Computed values

We ran binary-encounter-Bethe (BEB) theory on G0W0 levels//ωB97X-D3(BJ) on gaseous GeCl4(py) (name: tetrachloro(pyridine)germanium) (remark: not checked against measurements) and found that its electron energy at which the ionization cross section peaks is 70 eV.
We ran r2SCAN + harmonic transition-state theory on O diffusing interstitially in MoSi$_2$ [I4/mmm, tetragonal] (direction of minimum diffusion coefficient: [001]) (remark: not checked against measurements) and found that its common logarithm of the diffusion constant in m² s⁻¹ at 100 °C is -18.2, its common logarithm of the diffusion constant in m² s⁻¹ at 400 °C is -12.8, its common logarithm of the diffusion constant in m² s⁻¹ at 800 °C is -10.4, its activation energy for diffusion from the Arrhenius slope at 400 °C is 0.89 eV and its log10 D$_0$ (D$_0$ in m²/s, T = 400 °C) is -6.2.
When Sc diffusion via vacancies in CZr [Fm$\bar{3}$m, cubic] (occupying the Zr lattice site, associated with a missing Zr atom) is calculated with PBEsol on r2SCAN geometries (remark: not checked against measurements), the impurity–vacancy binding energy (positive if attractive) is 1.33 eV.
We ran r2SCAN on HSE06 geometries on an Os$_\text{Mg}$ center in rocksalt MgO (charge +1, spin 1/2, about D4h symmetry, nucleus: O with 1 Os at 2.07 Å and 5 Mg at 2.13 to 2.16 Å, 2.07 Å from the atom with the most spin, mean of 4 alike) and found that its eQV_zz/h at the ¹⁷O nucleus is -3.84 MHz and its net unpaired spin inside the atomic Voronoi polyhedron is 0.058 electrons.
We ran r²SCAN on the Ti-N pair (Ti on Al's site and interstitial N) in CuAl2 [I4/mcm] (θ phase structure, 96-site supercell, 1.92 Å apart, sharing 1 host neighbour, N beside 3 Al) and found that its d$_{min}$(N-Al) is 1.88 Å.
We ran r2SCAN on r2SCAN+rVV10 geometries on the reaction Si-O + H2S → Si-SH + H-O of one molecule with one Si-O bond in organosilicate glass (SiCOH) with one methyl group to each Si (modelled as Si22C22O33H66) (at one 1.65 Å bond picked for a low product, with the attacked Si bonded to 3 O and 1 C, and the leaving O to 2 Si at an angle of 128° to the bond) (remark: the same calculation in r2SCAN+rVV10 missed its lab check on reaction energies; the glass is a bond-switching model) and found that its reaction energy relative to the gas-phase molecule and the pristine glass (negative = exothermic) is 0.30 eV.
When the H$_\text{i}$–C$_\text{i}$ center in 4H-CSi (total spin moment of 1 μB in the 0 charge state and 0 μB in the -1 charge state, with a metastable structure in the -1 charge state) is calculated with HISS, the offset ΔQ of the potential energy curve minima for charge states 0 and -1 is 0.62 amu^½ Å and the largest shift in atomic position between the relaxed 0 and -1 charge states is 0.05 Å.
When a bilayer of H-MoSTe (S-Mo-Te from the bottom) on H-MoSTe (Te-Mo-S from the bottom) in AbA BcB stacking (bottom-up stacking notation, uppercase anions) is calculated with rev-vdW-DF2 (remark: not checked against measurements), the computed VBM–CBM gap is 0.23 eV.
We ran binary-encounter-Bethe (BEB) theory on Hartree-Fock orbitals with an ωB97M-V threshold on gaseous GaH2(NH3) (name: amminedihydridogallium) (remark: this method missed its lab check) and found that its peak electron-impact total ionization cross section (TICS) is 7.48 Å².
We ran PBEsol ΔSCF on r2SCAN+rVV10 geometries on a Ga atom (in C4H10Ga; bonded to 2 C, and to 2 O of the surface) of the adsorbed product of the step O-H* + GaEt3 → O-GaEt2* + C2H6 on hydroxylated rutile-phase SnO$_2$(110) with 4.7 on-top OH and 4.7 bridging OH per square nanometre (coverage 0.78 × 10¹⁴ cm⁻²) (remark: not checked against measurements; the product may have lower forms) and found that its Ga 2p3/2 XPS binding-energy shift referenced to Ga bonded to 3 C in gaseous Ga(C2H5)3 is -0.80 eV.
When a Zn atom (with a share of the trapped electrons; neighbours O at 1.93, 2.00 and 2.01 Å; nearest metal In at 2.52 Å; 1.86 Å from the defect) at an O vacancy (charge 0; the missing O was bonded to 3 In and 1 Zn; nearest metals In at 1.7 Å, Zn at 1.9 Å, In at 2.5 Å, In at 2.6 Å and In at 3.2 Å) in non-crystalline In–Ga–Zn oxide with [In]:[Ga]:[Zn] = 2:1:3 is calculated with r²SCAN (remark: not checked against measurements; a learned potential made the glass; includes a lasting rearrangement of the glass; with the core hole its sign may differ), the ΔE$_B$(Zn 1s, initial state) with respect to the pristine-film Zn average is 0.78 eV and the initial-state ΔBE(Zn 1s) vs. the same atom without the defect is 0.63 eV.
We ran transition-state theory on r2SCAN+rVV10 on one C atom on free-standing monolayer 1H-WSe2 with two Se vacancies, one in each face and as close as they can be (remark: not checked against measurements; bonds of the sheet break open; only between two bound sites, not for getting free; rough, by a factor of ten or more; no tunnelling) and found that its log10 of the rate constant in s⁻¹ for crossing the barrier through the sheet from the landing site at 25 °C is 8.2, its log10 of the prefactor for crossing the barrier through the sheet in s⁻¹, from where it lands, 25 °C is 13.1, its log10 of the rate constant in s⁻¹ for crossing the barrier through the sheet from the landing site at 400 °C is 10.9 and its log10 of the prefactor for crossing the barrier through the sheet in s⁻¹, from where it lands, 400 °C is 13.1.
When single-layer SnS-type SiGeSe$_2$ with upper Si/Se and lower Ge/Se atoms (diagonal polar variant, own equilibrium lattice constants) is calculated with GGA-PBEsol (remark: not checked against measurements; the gap closes, so it's sensitive to the k-mesh), the total-energy difference E − E(polar) is 12.70 meV per 4-atom cell.
We ran r2SCAN+rVV10 on the reaction Mg* + 2 Cl* + SMe2(g) → Mg vacancy + MgCl2(SMe2)(g) at a top Mg atom (originally bonded to 5 Cl) on MgCl$_2$(10$\bar{1}$4) (lateral cell area of 1.56 nm²) (remark: not checked against measurements) and found that its overall ΔE per removed atom is 2.34 eV.
When the elementary reaction Ni(CH$_3$N(CH$_2$)CH$_2$CH$_2$N(CH$_3$)CH$_3$)Cl$_2$* → NiCl$_2$* + CH$_3$N(CH$_2$)CH$_2$CH$_2$N(CH$_3$)CH$_3$* on the Al termination of NiAl(100) is calculated with r2SCAN+rVV10//rev-vdW-DF2 (remark: the same calculation in rev-vdW-DF2 missed its lab check), the forward barrier E$_a$,fwd, referenced to the adsorbed reactant is 0.93 eV.
We ran r2SCAN+rVV10 on rev-vdW-DF2 geometries on an ordered monolayer of the amine C18H39N (R-NH2 → RNH2*, R = octadecyl) on clean ruthenium (0001) surface (Γ = 4.54 molecules nm⁻², 2/cell) (remark: this kind of calculation missed its lab check; such changes were mostly too negative) and found that its ΔWF upon coating is -3.09 eV.
We ran HSE06 ΔSCF on r2SCAN+rVV10 geometries on a Mo atom (bonded to 2 O and 2 Cl, and to 2 N of the surface) of intact adsorbed MoO2Cl2 on (10$\bar{1}$0)-oriented AlN whose outermost Al atoms each carry one NH$_2$ and whose outermost N atoms each carry one H (coverage 1.08 × 10¹⁴ cm⁻²) (remark: its lab check passed, but had no case like this; its calibration, in a metal, may not carry over; less sure, as electrons probably drifted into a level that the hole pulls down; functionals disagree widely; less sure for a transition metal in a compound) and found that its Mo 3d5/2 binding energy (referenced to the vacuum level of the adsorbate-free surface, calibrated to one measured line) is 236.86 eV.
We ran binary-encounter-Bethe (BEB) theory on G0W0 levels//ωB97X-D3(BJ) on gaseous MoCl5(NHMe) (name: pentachloro(methylamido)molybdenum) (remark: not checked against measurements) and found that its peak electron-impact total ionization cross section (TICS) is 28.3 Å² and its electron energy at which the ionization cross section peaks is 69 eV.
When O-site C near the a-HfO$_2$/a-InGaZnO$_4$ interface (1.0 Å from interface 2 on the amorphous InGaZnO$_4$ side) is calculated with HSE (remark: one site in one model; a metastable level; the glass itself may hold the carrier; includes a wider rearrangement of the stack; this method missed its lab check), the (+5/+4) charge transition level above the VBM of amorphous InGaZnO$_4$ is 2.17 eV.
When V_O with added N near the a-SiO$_2$/a-InGaZnO$_4$ interface (model 2) (0.5 Å from interface 2 on the amorphous SiO$_2$ side) is calculated with HISS (remark: one site in one model; includes a wider rearrangement of the stack; the passivant doesn't stay bonded at the defect; an unsure charge correction; not checked against measurements), the energy released on binding a free N atom, with the Fermi level at the valence-band maximum of amorphous InGaZnO$_4$ is 7.32 eV.
When an Au$_\text{As}$ center in monoclinic As$_2$Se$_3$ (occupying 4e with 3 Se neighbours at an average 2.43 Å) is calculated with r2SCAN+rVV10 (remark: the spin is unsure), the number of unpaired electrons per defect of charge +2 is 0.0, the number of unpaired electrons per defect of charge -1 is 1, the number of unpaired electrons per defect of charge -2 is 0.0 and the μ_Au in the PAW sphere at defect charge state q = -1 is 0.17 μB.
When one N2 molecule in borosilicate glass with four B to 15 Si (modelled as Si30B8O72) (at one cell's bottleneck, in a ring of 8 Si, 2 B and 10 O atoms, centred 1.86 Å from the nearest atom of the undisturbed glass, closest contact N to O 2.54 Å) is calculated with PBE0-D3(BJ) on r2SCAN+rVV10 geometries (remark: not checked against measurements; the glass is a bond-switching model), the energy barrier for permeation from the gas phase to the highest saddle point on the most favourable path through the glass is 1.12 eV and the activation energy for diffusion, from the most stable site to the top of the easiest path through the glass is 1.41 eV.
When a near-interface Al-O bond in amorphous Al$_2$O$_3$/SnO(001) (0.4 Å into the amorphous Al2O3 from interface 1, total charge 0, reaction: Al-O + H2 → Al-H + H-O) is calculated with r2SCAN+rVV10 + transition-state theory with a kT/h prefactor (remark: one path at one site in one model; an end point may not be fully relaxed; may include a change elsewhere in the stack; the products have a lower arrangement; not checked against measurements), the log10 of the backward rate constant in s⁻¹, including ZPE correction, at 125 °C is 10.5 and the log10 of the backward rate constant in s⁻¹, including ZPE correction, at 400 °C is 11.7.
We ran DFT-LDA on the antipolar Pbca phase of HfO$_2$ with Eu substituted on 6.25% of the cation sites and 1.56% of the O sites vacant for charge compensation (σ = 0, single SQS configuration, Hf$_{30}$Eu$_2$O$_{63}$) (remark: not checked against measurements) and found that its E − E_Pca2_1 is -10.6 meV per formula unit.
When the reaction Ir(C2H4)2(Cp)* → Ir(C2H4)2* + (Cp)* on Ir(100) is calculated with r2SCAN+rVV10//rev-vdW-DF2 (remark: the same calculation in rev-vdW-DF2 missed its lab check; DFT didn't follow the whole path), the forward barrier E$_a$,fwd, referenced to the adsorbed reactant is 0.20 eV and the E$_{TS}$ relative to the gas-phase reactant is -1.80 eV.
We ran r²SCAN on interstitial hydrogen near the SiO$_2$/Si(111) heterointerface (d = 0.1 Å from interface 1 into the a-SiO$_2$, q = +1: bonded to 2 Si, q = -1: bonded to 1 Si, Fermi level at the valence-band maximum of Si, relative to H$_2$ molecules) (remark: one site in one model; not checked against measurements) and found that its formation energy (q = +1) is 0.55 eV and its formation energy (q = 0) is 0.97 eV.
When an O atom (bonded to 1 C at 1.46 Å and 1 Si at 1.66 Å with an angle of 108°; 6.2 Å from the defect's centre; 1.0 Å into the amorphous SiO2 from the interface) at interstitial H (charge +1; 1.3 Å into the amorphous SiO2 from the interface) in a stack of SiO2 on 4H-SiC(1-100) is calculated with HSE (remark: one small model of the interface), the net charge on O from ground-state IAO population analysis is -0.65 e.
When Br-substituted bixbyite Y$_2$O$_3$(111) (initially bare, 6.2 O nm⁻² replaced, 2 Br for each) (lateral cell area of 1.94 nm²) is calculated with HSE06//r2SCAN+rVV10 (remark: a rebuilt layer, which a real surface needn't reach), the vacuum-referenced VBM of the slab's upper half is -8.15 eV and the LUMO level of the upper half of the slab relative to vacuum is -3.65 eV.
We ran DD-r2SCAN on Al on C's site next to N on C's site in C [Fd-3m] (in its lowest form at each charge) and found that its (+1/0) donor level above the valence band is 0.14 eV, its pressure coefficient of ε(+1/0) − E$_V$ is 0 meV/GPa and its d[E$_C$ − ε(+1/0)]/dP is 6 meV/GPa.
When an O atom (bonded to 1 In and 2 Ga; 3.73 Å from the defect) at interstitial H (charge +1; as a hydroxyl; nearest metals In at 2.3 Å, In at 2.6 Å, In at 2.7 Å, In at 2.7 Å and Ga at 3.0 Å) in amorphous indium-gallium oxide (2:1 In:Ga) is calculated with r²SCAN (remark: not checked against measurements; a learned potential made the glass; without the cell's charged background, about 0.2 eV higher per unit of positive charge; with the core hole its sign may differ), the ΔE$_B$(O 1s, initial state) with respect to the pristine-film O average is -0.03 eV and the initial-state ΔBE(O 1s) vs. the same atom without the defect is 0.07 eV.
When grain boundary diffusion of Ta in bcc Mo along the Σ5(210)[001] symmetric tilt boundary is calculated with GGA-PBEsol (remark: the same calculation in r2SCAN missed its lab check), the substitutional tantalum energy relative to the most stable tantalum state there is 0.00 eV and the E(Ta interstitial or interstitialcy) − E(most stable Ta state there) is 2.05 eV.
We ran LAK on r2SCAN geometries on a Ga atom (bonded to 4 O; 2.68 Å from the defect) at an O vacancy (charge +2; the missing O was bonded to 2 In and 1 Ga; nearest metals In at 2.3 Å, Ga at 2.7 Å, In at 2.8 Å, Ga at 3.1 Å and Ga at 3.3 Å) in non-crystalline In–Ga–Zn oxide with [In]:[Ga]:[Zn] = 1:4:1 (remark: such values missed their lab check; a learned potential made the glass) and found that its ⁷¹Ga quadrupole coupling constant (C_Q) is 28.0 MHz.